With r2SCAN shifted to the HSE06 gap, we obtain for strontium copper hafnium sulfide (Sr2Cu2HfS5) (space group C2/m, #12) a refractive index at long wavelengths of 2.63, an electronic permittivity of 6.91, a refractive index at 589 nm of 2.77, a birefringence at long wavelengths of 0.224, a birefringence at 589 nm of 0.273 and an onset of direct absorption at 1 per μm of 1.33 eV.